C6N6Se3 in P21/m was studied in LDA, where its orientationally averaged effective hole mass (harmonic average) equals 0.690 m0.
Within PBEsol+DMFT, FeCo4Pd in P6/mmm, no. 191 is found to have a largest long-lived d-shell local moment in the paramagnetic state of 2.434 μB and a maximum equal-time d-shell moment of 2.706 μB.
NaAl2S3I in Cm, no. 8 (fixed AgAl2S3I cell) was studied in LDA, where its CBM effective mass equals 0.35 m0.
Within MACE-MPA-0 (machine-learned potential), Al5AsSe4 in Immm, no. 71 is found to have an isotropic shear modulus μ (Hill approximation) of 31.70 GPa, a VRH-averaged elastic modulus E of 80.63 GPa, a VRH Poisson's ratio of 0.272, a polycrystalline P-wave velocity of 4.800 km/s, a polycrystalline transverse sound velocity of 2.686 km/s and an elastic Debye temperature θD of 328.6 K.